Within r²SCAN, InSn$_2$ (No. 139) is found to have a D(E$_F$) with spin-orbit interaction of 0.46 per eV per atom.
NiPd$_2$Sn$_6$ (No. 14) was studied in r²SCAN, where its D(E$_F$) with spin-orbit interaction equals 0.37 per eV per atom.
Pd$_8$AlSb$_2$ (No. 12) was studied in r²SCAN, where its D(E$_F$) with spin-orbit interaction equals 0.35 per eV per atom.
Within r²SCAN, Bi$_6$O$_8$F (No. 148) is found to have a D(E$_F$) with spin-orbit interaction of 0.36 per eV per atom.